{"compound": "BaAl2ZrO6", "space_group": "P4/mmm", "method": "GGA-PBE", "enthalpy of formation [eV/atom]": -2.9}
{"compound": "orthorhombic HfZrN2", "space_group": "Pmma", "method": "GGA-PBE", "average DOS within approximately ±0.4 eV of the Fermi level [states/eV per atom]": 0.263, "relative energy E_rel (reference: P-6m2 ordering) [meV/atom]": 3.629}
{"compound": "orthorhombic MoMn5Ir2", "space_group": "Amm2", "system": "-0.8% equibiaxial strain in (010)", "method": "GGA-PBEsol", "unit-cell parameter a [angstrom]": 4.060, "lattice constant b [angstrom]": 5.250, "c [angstrom]": 8.924, "crystal density [g/cm^3]": 13.19, "avg. NN distance r_NN [angstrom]": 2.467, "shortest center-to-vertex distance in the Mn coordination polyhedron [angstrom]": 2.424}
{"compound": "SiGe", "space_group": "R-3m", "method": "WC", "cell volume per atom [Å³ per atom]": 22}
{"compound": "beta-AlGaO3", "method": "GGA-PBE", "average of the 6 shortest interatomic distances from the Al site [angstrom]": 1.947}
{"compound": "trigonal Bi5SbTe6", "space_group": "P3m1", "method": "LDA", "remark": "doubtful: the gap is so narrow that the bands may be crossed or inverted", "theoretical band-gap energy [eV]": 0.1}
{"compound": "ZrSnTe4", "system": "sheet", "method": "revPBE", "enthalpy of formation [eV/atom]": -0.5}
{"compound": "tetragonal LiMgBi", "space_group": "P4/nmm", "method": "optB88-vdW", "elastic stiffness c33 [GPa]": 55.30, "elastic stiffness c44 [GPa]": 25.12}
{"compound": "rhombohedral YScO3 (yttrium orthoscandate)", "space_group": "R32", "method": "GGA-PBEsol", "remark": "without LO-TO splitting", "highest optical phonon frequency at Γ [cm⁻¹]": 604}
{"compound": "trigonal ScAlN2", "space_group": "P3m1", "system": "in the ScGaN2 lattice", "method": "HSE", "theoretical minimum direct band gap [eV]": 4.503}
{"compound": "orthorhombic Li2BiNbO6", "space_group": "Amm2", "system": "under uniaxial strain of -3% in the [010] direction", "method": "GGA-PBE", "distance from Nb to its farthest first-shell neighbor [angstrom]": 2.003, "avg. transverse strain ε_T [%]": 1.012}
{"compound": "tetragonal B2TaNbO8", "space_group": "I-4m2", "system": "+2% [110] uniaxial strain, lateral dimensions fixed", "method": "MACE-MPA-0 (machine-learned potential)", "strain-induced change in total energy [meV/atom]": 3.337, "uniaxial stress (+ tensile, − compressive) [GPa]": 5.723}
{"compound": "monoclinic Sc2InAlN4", "space_group": "Cm", "system": "at p = 10 GPa", "method": "AM05", "directionally averaged hole effective mass (harmonic mean) [m₀]": 0.505}
{"compound": "FePtPdNi", "space_group": "Pmmm", "system": "+1% biaxial strain in the (001) plane", "method": "GGA-PBE", "cell volume per atom [Å³ per atom]": 14}
{"compound": "cubic Cs2SnBr6 (cesium tin(IV) bromide)", "space_group": "Fm-3m", "system": "in the Cs2SnI6 lattice", "method": "GGA-PBE", "Poisson's ratio (Voigt–Reuss–Hill average)": 0.292, "longitudinal sound velocity v_l (polycrystalline) [km/s]": 1.169, "S-wave velocity of the polycrystalline material [km/s]": 0.634, "θ_D from elastic constants [K]": 58.36}
{"compound": "tetragonal GaAl2As3", "space_group": "I-4m2", "method": "PET-MAD-S 1.6 (machine-learned potential)", "bulk elastic modulus [GPa]": 67}